Compound & Case & Theory & Remark & Net spin on the atom (in its Voronoi cell) [electrons] & Net p spin on the atom (in its PAW sphere) [electrons] & Net d spin on the atom (in its PAW sphere) [electrons] \\
\hline
baddeleyite-type HfO2 & Os at the Hf position (Os_Hf), charge -3, spin 1/2, about C1 symmetry, nucleus: Hf with 7 O at 2.06 to 2.32 Å and 1 Os at 2.62 Å, 2.62 Å from the atom with the most spin & HSE & this charge is never the stable one & -0.030 & -0.001 & -0.026 \\